tantalum [Im-3m], tensile axis ∥ [210], all other σ_ij = 0 by r2SCAN -> shortest Ta–Ta bond length at peak stress among bonds present in the unstrained crystal 2.84 Å, length of the longest original Ta–Ta bond at the stress maximum 3.87 Å